Calculated properties

harmonic transition-state theory on r2SCAN+rVV10//rev-vdW-DF2 predicts that the reaction C2* → 2 C* on Al-terminated D023-ZrAl3(110) (remark: the same calculation in rev-vdW-DF2 missed its lab check on barriers) has a log10 of the forward rate coefficient in s⁻¹ at 200 °C of -4.9, a log10 of the forward rate coefficient in s⁻¹ at 300 °C of -1.8, a log10 of the forward rate coefficient in s⁻¹ at 400 °C of 0.4 and a log10 of the backward rate constant in site⁻¹ s⁻¹ at 300 °C and unit coverages of 0.1. harmonic transition-state theory on rev-vdW-DF2 predicts that the reaction AlI2* + CuCl* → AlClI2* + Cu* on Al/Cu-terminated θ-CuAl2(101) (remark: this method missed its lab check on barriers; the saddle is only one stage's, and another may be higher; DFT didn't follow the whole path) has a log10 of the site-normalized forward rate constant in s⁻¹ at unit coverages, 200 °C of 12.1, a log10 of the site-normalized forward rate constant in s⁻¹ at unit coverages, 300 °C of 12.2, a log10 of the site-normalized forward rate constant in s⁻¹ at unit coverages, 400 °C of 12.2 and a log10 of the backward rate constant in site⁻¹ s⁻¹ at 300 °C and unit coverages of 9.7. harmonic transition-state theory on RPBE//rev-vdW-DF2 gives the bond-breaking step IrCl₃* → IrCl₂* + chlorine adatom on iridium (111) with a preadsorbed CH₃ density of 7.8 nm⁻² (1.03 nm² cell) (remark: may be too fast, as any rise to the separated fragments isn't counted; the reactant is unbound in this method, so this means little) a log10 of the forward rate coefficient in s⁻¹ at 200 °C of 7.6, a log10 of the forward rate coefficient in s⁻¹ at 300 °C of 8.5 and a log10 of the forward rate coefficient in s⁻¹ at 400 °C of 9.2. harmonic transition-state theory on rev-vdW-DF2 predicts that HCO* → CO* + H* on the Si-terminated Mo5Si3(110) surface (remark: this method missed its lab check on barriers) has a log10 of the forward rate coefficient in s⁻¹ at 200 °C of 6.2, a log10 of the forward rate coefficient in s⁻¹ at 300 °C of 7.5, a log10 of the forward rate coefficient in s⁻¹ at 400 °C of 8.4 and a log10 of the backward rate constant in site⁻¹ s⁻¹ at 300 °C and unit coverages of 0.1. harmonic transition-state theory on optB88-vdW//rev-vdW-DF2 gives the reaction Ru(CH2CHCHCH2)(PhEt)* + O* → Ru(PhEt)* + CH2CHCHCH2O* on Ru(10-15) precovered with 5.9 O per nm² (1.69 nm² cell, PhEt: ethylbenzene) (remark: the same calculation in rev-vdW-DF2 missed its lab check on clean surfaces' barriers; the layer rearranges into a higher form than its reference, and a lower one may exist; the search may have missed a lower arrangement of the layer; only an estimate, as no saddle converged; may be too fast, as any rise to the separated fragments isn't counted) a log10 of the site-normalized forward rate constant in s⁻¹ at unit coverages, 200 °C of 7.8, a log10 of the site-normalized forward rate constant in s⁻¹ at unit coverages, 300 °C of 8.7 and a log10 of the site-normalized forward rate constant in s⁻¹ at unit coverages, 400 °C of 9.4. harmonic transition-state theory on r2SCAN+rVV10//rev-vdW-DF2 gives the reaction Si2Cl6* → SiCl2SiCl3* + Cl* on Si-terminated TaSi2(10-12) precovered with 11.8 Si per nm² (1.53 nm² cell) (remark: the same calculation in rev-vdW-DF2 missed its lab check on clean surfaces' barriers; may be too fast, as any rise to the separated fragments isn't counted) a log10 of the forward rate coefficient in s⁻¹ at 200 °C of 4.1, a log10 of the forward rate coefficient in s⁻¹ at 300 °C of 5.5, a log10 of the forward rate coefficient in s⁻¹ at 400 °C of 6.5 and a log10 of the reactive sticking coefficient at 300 °C of -6.1. harmonic transition-state theory on optB88-vdW//rev-vdW-DF2 predicts that the reaction CH3C(O)CHCCH2* → CH3CCHCCH2* + O* on Al/Cu-terminated η2-CuAl(001) (axes b < c < a) (remark: the same calculation in rev-vdW-DF2 missed its lab check on barriers; the surface itself rearranges) has a log10 of the forward rate coefficient in s⁻¹ at 200 °C of 5.0, a log10 of the forward rate coefficient in s⁻¹ at 300 °C of 6.2, a log10 of the forward rate coefficient in s⁻¹ at 400 °C of 7.2, a log10 of the backward rate constant in site⁻¹ s⁻¹ at 300 °C and unit coverages of 1.5 and a log10 of the reactive sticking coefficient at 300 °C of 0.0. harmonic transition-state theory on r2SCAN+rVV10//rev-vdW-DF2 gives the reaction Ta(N(CH3)2)5(NH2)* + H* → Ta(N(CH3)2)4(NH2)* + HN(CH3)2* on N-terminated ε-TaN(10-11) (remark: the same calculation in rev-vdW-DF2 missed its lab check on barriers; only an estimate, as no saddle converged) a log10 of the site-normalized forward rate constant in s⁻¹ at unit coverages, 200 °C of 8.4, a log10 of the site-normalized forward rate constant in s⁻¹ at unit coverages, 300 °C of 9.5, a log10 of the site-normalized forward rate constant in s⁻¹ at unit coverages, 400 °C of 10.3 and a log10 of the backward rate constant in site⁻¹ s⁻¹ at 300 °C and unit coverages of -6.4. harmonic transition-state theory on rev-vdW-DF2 predicts that CH3CHC* → CH2CHC* + H* on the Sc/Si-terminated ScSi(010) surface (lattice constants c < a < b) (remark: this method missed its lab check on barriers) has a log10 of the forward rate coefficient in s⁻¹ at 200 °C of 5.1, a log10 of the forward rate coefficient in s⁻¹ at 300 °C of 6.5, a log10 of the forward rate coefficient in s⁻¹ at 400 °C of 7.5 and a log10 of the backward rate constant in site⁻¹ s⁻¹ at 300 °C and unit coverages of 5.3. harmonic transition-state theory on RPBE//rev-vdW-DF2 gives the bond-breaking step that turns adsorbed HfF4 into adsorbed HfF3 plus fluorine adatom on Hf/N-terminated HfN(100) a log10 of the forward rate coefficient in s⁻¹ at 200 °C of 0.4, a log10 of the forward rate coefficient in s⁻¹ at 300 °C of 2.6, a log10 of the forward rate coefficient in s⁻¹ at 400 °C of 4.2, a log10 of the backward rate constant in site⁻¹ s⁻¹ at 300 °C and unit coverages of 3.8 and a log10 of the reactive sticking coefficient at 300 °C of 0.0. harmonic transition-state theory on optB88-vdW//rev-vdW-DF2 predicts that the reaction Al(N(CH3)2)3* + Ni(tmeda)Cl2* → Al(N(CH3)2)3Cl* + Ni(tmeda)Cl* on Al-terminated Ni2Al3(10-11) (tmeda: tetramethylethylenediamine) (remark: the same calculation in rev-vdW-DF2 missed its lab check on barriers; only an estimate, as no saddle converged) has a log10 of the site-normalized forward rate constant in s⁻¹ at unit coverages, 200 °C of -35.7, a log10 of the site-normalized forward rate constant in s⁻¹ at unit coverages, 300 °C of -27.5, a log10 of the site-normalized forward rate constant in s⁻¹ at unit coverages, 400 °C of -21.8 and a log10 of the backward rate constant in site⁻¹ s⁻¹ at 300 °C and unit coverages of -26.7. harmonic transition-state theory on RPBE//rev-vdW-DF2 gives the reaction Si2H6* → SiH3SiH2* + H* on Si-terminated MnP-type RhSi(011) (axes b < a < c) precovered with 12.6 Si per nm² (1.58 nm² cell) (remark: the search may have missed a lower arrangement of the layer; the reactant is unbound in this method, so this means little) a log10 of the forward rate coefficient in s⁻¹ at 200 °C of 8.1, a log10 of the forward rate coefficient in s⁻¹ at 300 °C of 8.7 and a log10 of the forward rate coefficient in s⁻¹ at 400 °C of 9.1.